{"formula": "orthorhombic Bi5Nb3O15", "sg": "Pnc2", "xc": "HSE06", "HSE06 electron effective mass averaged in the layer plane [m₀]": 0.575}
{"formula": "rhombohedral MgTi3Ni4", "sg": "R-3m", "xc": "OFR2", "net magnetic moment μ [μB per atom]": 0.00}
{"formula": "tetragonal Co4Be3B", "sg": "P4/mmm", "xc": "r²SCAN", "ρ [g/cm^3]": 6.92, "formation energy with respect to competing phases [meV atom⁻¹]": 41, "E_coh per atom [eV/atom]": 4.76, "total density of states (TDOS) at EF [per eV per atom]": 0.48}
{"formula": "monoclinic Sc5NCl8", "sg": "C2/m", "case": "(201)-oriented surface", "xc": "r²SCAN", "surface energy [J/m2]": 0.20}
{"formula": "B2AsP", "sg": "P-4m2", "xc": "r2SCAN, from the elastic constants", "longitudinal sound velocity vl (polycrystalline average) [km/s]": 9.28, "S-wave velocity VS of the polycrystalline aggregate [km/s]": 6.06, "Debye temperature θD calculated from elastic constants [K]": 847}
{"formula": "monoclinic AuPO4 (gold(III) phosphate)", "sg": "C2/c", "xc": "r²SCAN", "net magnetic moment μ [μB per atom]": 0.00}
{"formula": "cubic Sc7ZrN8", "sg": "Fm-3m", "xc": "r²SCAN", "E_f [eV/atom]": -2.18}
{"formula": "AgGeAs", "sg": "C2", "xc": "Boltzmann equation in r2SCAN+rVV10", "remark": "without scattering by electrons; metallic, and in good metals electrons carry most of the heat; the lattice part leaves out scattering by electrons, so may be too high", "κL,max/κL,min at 300 K (r2SCAN, BTE)": 2.72, "minimum principal component of κph(300 K) from the BTE at the r²SCAN level [W/m·K]": 3.68, "Tr(κL)/3 at 300 K from DFT (r2SCAN) and the Boltzmann transport equation [W/m·K]": 7.37, "average κ_lat (r2SCAN+vdW, 300 K, grain size 20 nm) [W/m·K]": 2.777}
{"formula": "HgCd2Te3", "sg": "Cmc21", "case": "(100) surface", "xc": "r2SCAN+rVV10", "surface energy [J/m2]": 0.28}
{"formula": "orthorhombic Ti8Rh7Al15", "sg": "Imm2", "case": "(101)-oriented surface", "xc": "r²SCAN", "surface energy [J/m2]": 2.10}
{"formula": "monoclinic Ag2HgSiSeS3", "sg": "Cm", "xc": "r2SCAN+rVV10", "E_f [eV/atom]": -0.38}
{"formula": "thortveitite-type Sc2Ge2O7", "sg": "C2/m", "xc": "r²SCAN", "bulk modulus B [GPa]": 155}
{"formula": "scheelite-type zirconium germanate", "xc": "Boltzmann equation in r2SCAN", "κL,max/κL,min at 300 K (r2SCAN, BTE)": 1.59, "minimum principal component of κph(300 K) from the BTE at the r²SCAN level [W/m·K]": 9.52, "mean relative phonon linewidth at 300 K (r2SCAN) [%]": 1.1, "Tr(κL)/3 at 300 K from DFT (r2SCAN) and the Boltzmann transport equation [W/m·K]": 13.27}
{"formula": "orthorhombic CsPdSn", "sg": "Pnma", "xc": "r2SCAN+rVV10", "net magnetic moment μ [μB per atom]": 0.00}
{"formula": "orthorhombic CdAsP", "sg": "I212121", "xc": "PBEsol, with HSE06's band energies", "ρ_acoustic/ρ_total for holes, to the nearest 5% [%]": 5, "momentum scattering time of holes [fs]": 36, "mobility of holes along the most favourable axis, computed using full matrix elements [cm²/(V s)]": 130, "abs(S) at nh = 10¹⁸ cm⁻³ (same model) [uV/K]": 480, "density of states effective mass m*d of holes from HSE06 bands [m₀]": 0.86, "hole weighted mobility μw (mobility × DOS mass^(3/2)) [cm²/(V s)]": 88}
{"formula": "orthorhombic MoP2 (molybdenum diphosphide)", "sg": "Cmc21", "xc": "r2SCAN+rVV10", "atomic volume [Å³ per atom]": 14.7}